According to DFT (PBEsol), a neutral Al vacancy in Ba2CaPt7Al2 [R-3m] (48-atom cell, from the pure elements) (remark: doubtful: it relaxed to a cell whose proportions differ from the given one's by over 8%) has a formation energy of 2.69 eV.
According to r2SCAN meta-GGA, V2CoGa [P4/mmm] has a unit-cell parameter a of 3.551 Å and a c lattice constant of 3.940 Å.